Simulation summary

Calculations on a Hf substitutional on Al next to a Sc substitutional on Al in Al1 N1 (charge -1, spin 1, about Cs symmetry, nucleus: Al with 4 N at 1.88 to 1.90 Å, 5.39 Å from the atom with the most spin, mean of 2 alike) with HSE06 hybrid DFT (remark: the isotropic part lacks core polarization) yield a smallest-magnitude principal value of the ²⁷Al hyperfine tensor of 4.39 MHz, an aluminum-27 A-tensor principal value ranked second by magnitude of 4.41 MHz and a largest-magnitude principal value of the ²⁷Al hyperfine tensor of 5.35 MHz.